Simulation summary

Q: What does MACE-MPA-0 (machine-learned potential) give for Pd₆NiAg in P4/mmm (+1% strain applied along the [001] axis)?
A: The elastic strain energy is 0.339 meV/atom and the stress along the uniaxial loading direction (positive for tension) is 0.726 GPa.

Task: estimate the r2SCAN result for Cs₆TeSO₈F₂ in F4̄3m ((111) in-plane biaxial strain of +1.5%).
Answer: elastic strain energy 1.116 meV/atom and average in-plane stress (tensile positive) 0.609 GPa

Task: estimate the PBEsol result for ordered In₀.₇₅Al₀.₂₅P in R3̄m (+1.5% strain applied along the [0001] axis).
Answer: elastic strain energy 1.063 meV/atom and stress along the uniaxial loading direction (positive for tension) 1.223 GPa

Task: estimate the PET-OMAD-S (machine-learned potential) result for Li₇Mg₅Ni₄Ag₂ in Cm ((001) in-plane biaxial strain of +0.5%).
Answer: elastic strain energy 0.237 meV/atom and average in-plane stress (tensile positive) 0.511 GPa

Task: estimate the PBEsol result for ilmenite-type zinc metatitanate (-1% strain applied along the [0001] axis).
Answer: elastic strain energy 0.775 meV/atom and stress along the uniaxial loading direction (positive for tension) -2.076 GPa

Q: What does r2SCAN give for Sc2In3AlN6 in P3m1 (+3.6% biaxial strain in the (0001) plane)?
A: The elastic strain energy is 40.07 meV/atom and the average in-plane stress (tensile positive) is 14.86 GPa.

Task: estimate the N12 result for Ga₄P₂AsSb in P3m1 (+3% equibiaxial strain in (0001), other strain components zero).
Answer: elastic strain energy 19.80 meV/atom and average in-plane stress (tensile positive) 4.603 GPa

Task: estimate the PET-MAD-S 1.6 (machine-learned potential) result for CsHgTlCl6 in P312 (+2% uniaxial strain along [11-20]).
Answer: elastic strain energy 0.425 meV/atom and stress along the uniaxial loading direction (positive for tension) 0.198 GPa

Task: estimate the EAM (force field) result for bcc wolfram (-1.5% strain applied along the [111] axis).
Answer: elastic strain energy 5.189 meV/atom and stress along the uniaxial loading direction (positive for tension) -8.599 GPa

Task: estimate the HSE06 result for Ir7RhNi2 in P3m1 (+3% uniaxial strain along [0001], other dimensions held).
Answer: elastic strain energy 19.13 meV/atom and stress along the uniaxial loading direction (positive for tension) 14.82 GPa

Q: What does CHGNet 0.3.0 (machine-learned potential) give for Ge7C in P-43m (-1.6% biaxial strain in the (111) plane)?
A: The elastic strain energy is 1.074 meV/atom and the average in-plane stress (tensile positive) is -0.598 GPa.

Task: estimate the MACE-MPA-0 (machine-learned potential) result for Au4Ag2Cd3 in C2/m (-0.8% biaxial strain in the (010) plane).
Answer: elastic strain energy 0.789 meV/atom and average in-plane stress (tensile positive) -0.793 GPa

Q: What does MACE-MPA-0 (machine-learned potential) give for y-YPS ((010) in-plane biaxial strain of +1%)?
A: The elastic strain energy is 1.377 meV/atom and the average in-plane stress (tensile positive) is 1.658 GPa.

Task: estimate the PET-MAD-S 1.6 (machine-learned potential) result for SnNb₂O₆ (tin niobate) in C2/c ((001) in-plane biaxial strain of +1.5%).
Answer: elastic strain energy 3.660 meV/atom and average in-plane stress (tensile positive) 2.949 GPa

Task: estimate the PBEsol result for BaBiSe₂F in P4/nmm (+1.5% strain along the [110] axis, no transverse cell relaxation).
Answer: elastic strain energy 1.802 meV/atom and stress along the uniaxial loading direction (positive for tension) 1.504 GPa

Task: estimate the PET-OMat-S (machine-learned potential) result for TiCoRhSi in Cmmm ((001) in-plane biaxial strain of -1%).
Answer: elastic strain energy 3.022 meV/atom and average in-plane stress (tensile positive) -3.759 GPa